DFT results

Calculations on GaN(10-10) with one OH on each top Ga and one H on each top N, after adsorption of 8.1 HCl per nm² (0.99 nm² cell) with r2SCAN+rVV10 (remark: a rebuilt layer, which a real surface needn't reach; from a provisional projection) yield an average N-Ga back-bond ICOHP before surface modification (bonds that stay intact, surface N that receives 1 added H) of -5.72 eV and a mean ICOHP of the intact N–Ga back bonds after modification, for surface N bonded to 1 added H of -5.54 eV.